Calculated properties

A vacancy on the Mg sublattice in periclase (MgO) (charge 0, spin 1, about D4h symmetry, nucleus: Mg with 6 O at 2.01 to 2.23 Å, 2.23 Å from the atom with the most spin, mean of 2 alike) was studied in r2SCAN on HSE06 geometries (remark: HSE06, which gave the structure, may spread the hole too far; the isotropic part lacks core polarization), where its ²⁵Mg Fermi contact term a_iso equals 2.18 MHz and its b(²⁵Mg) = (A∥ − a)/2 equals -0.33 MHz.